Crystal & Method & Remark & ΔE of reaction with adsorbates at infinite separation [eV] \\
\hline
the reaction CH3NC(CH3)NCH2* → CH3NC(CH3)NCH* + H* on Al/Rh-terminated RhAl(110) & RPBE//rev-vdW-DF2 & not checked against measurements & 0.15 \\